First-principles data

According to hybrid DFT (HSE06), a lead substitutional on tin (Pb_{Sn}) in Ru₄Zn₂SnGe (space group P4/mmm) (1/4 substitution) has a substitution energy E_sub of 1.54 eV. According to PET-MAD-S 1.6 (machine-learned potential), a hafnium substitutional on vanadium (Hf_{V}) in V₆WSi (space group Pm3̄) (1/24 substitution) has a substitution energy E_sub of 0.55 eV. At the DFT-PBEsol level, a sulfur substitutional on selenium (S_{Se}) (5-fold site) in La₄MnOSe₆ (space group P6₃mc) (1/12 substitution) shows a substitution energy E_sub of -0.29 eV. According to DFT (r2SCAN), Rh substituting for Pb in pyrite-type PbO2 (space group Pa-3) (1 in 8) has a substitution energy E_sub of 0.94 eV. At the vdW-DF2 level, an indium substitutional on magnesium (In_{Mg}) in Ba₂Mg₃Zn (space group R3̄m) (1/12 substitution) (remark: doubtful: it includes the strain energy of another functional's geometry) shows a substitution energy E_sub of -0.58 eV. At the DFT-PBEsol level, a rhodium substitutional on iridium (Rh_{Ir}) in Ti₂CrIr (space group Fm3̄m) (1/8 substitution) shows a substitution energy E_sub of 0.54 eV. According to PET-MAD-S 1.6 (machine-learned potential), Nb substituting for Hf in AlB2-type HfB2 (space group P6/mmm) (1 in 8) has a substitution energy E_sub of 0.49 eV. At the DFT-PBEsol level, a silicon substitutional on aluminum (Si_{Al}) (4-fold site) in Ba₄CaInAl₅ (space group P6̄m2) (1/20 substitution) shows a substitution energy E_sub of -0.26 eV. According to DFT-PBEsol, a zirconium substitutional on yttrium (Zr_{Y}) in YHOS (space group P2₁/m) (1/8 substitution) has a substitution energy E_sub of 2.23 eV. According to r2SCAN+D4, As substituting for Bi in tetradymite-type Bi2Te2Se (space group R-3m) (1 in 14) has a substitution energy E_sub of 0.85 eV. According to SG4, a tantalum substitutional on titanium (Ta_{Ti}) (10-fold site) in Ti₂PtNiSi₂ (space group R3m) (1/8 substitution) (remark: doubtful: it includes the strain energy of another functional's geometry) has a substitution energy E_sub of 1.25 eV. According to DFT (r2SCAN), Ag substituting for Li (next to 4 Li and 4 Ni) in Li2NiIn (space group F-43m) (1 in 16) has a substitution energy E_sub of 0.13 eV. At the DFT (r2SCAN) level, a bismuth substitutional on sulfur (Bi_{S}) (next to 1 Ag, 1 Cd and 2 In) in AgCd₂InS₄ (space group Cm) (1/16 substitution) shows a substitution energy E_sub of 2.25 eV. According to LAK, an antimony substitutional on niobium (Sb_{Nb}) in Ta₄NbCN₄ (space group P3m1) (1/4 substitution) (remark: doubtful: it includes the strain energy of another functional's geometry) has a substitution energy E_sub of 5.35 eV. At the DFT-PBEsol level, a titanium substitutional on zirconium (Ti_{Zr}) in ZrCuGa (space group F4̄3m) (1/8 substitution) shows a substitution energy E_sub of 0.58 eV. According to DFT (r2SCAN), an oxygen substitutional on chlorine (O_{Cl}) in Fr₂AgInCl₆ (space group Fm3̄m) (1/24 substitution) has a substitution energy E_sub of 2.51 eV. According to DFT-PBEsol, Co substituting for Zn (5-fold site) in Sr2Au4AgZn3 (space group C222) (1 in 9) (remark: doubtful) has a substitution energy E_sub of 1.48 eV. At the DFT (r2SCAN) level, Sb substituting for Ge in Pt2Ge (space group I4/mmm) (1 in 8) shows a substitution energy E_sub of 0.60 eV. According to hybrid DFT (HSE06), Ni substituting for Zn (8-fold site) in Pd4Zn2SnGe (space group P4/mmm) (1 in 8) has a substitution energy E_sub of 0.77 eV. At the SG4 level, a mercury substitutional on zinc (Hg_{Zn}) (site 1 of 2) in Mg₂CdZn₂O₅ (space group Imm2) (1/10 substitution) (remark: doubtful: it includes the strain energy of another functional's geometry) shows a substitution energy E_sub of 2.47 eV. According to r2SCAN+SOC, a germanium substitutional on antimony (Ge_{Sb}) (site 3 of 3) in InGa₄As₂Sb₃ (space group R3m) (1/9 substitution) (remark: doubtful: it includes the strain energy of another functional's geometry) has a substitution energy E_sub of 0.68 eV. According to DFT (LDA), a phosphorus substitutional on sulfur (P_{S}) (site 3 of 3) in Sn₄S₃Se₃Te₂ (space group Pm) (1/6 substitution) (remark: doubtful: it includes the strain energy of another functional's geometry) has a substitution energy E_sub of 1.29 eV. According to hybrid DFT (HSE06), a chlorine substitutional on sulfur (Cl_{S}) in Zr₂S (space group P3̄m1) (1/9 substitution) (remark: doubtful) has a substitution energy E_sub of 2.14 eV. At the PET-OMat-S (machine-learned potential) level, Mg substituting for Sc (site 2 of 3) in LaSc3Zn4 (space group P4/mmm) (1 in 12) shows a substitution energy E_sub of 0.14 eV.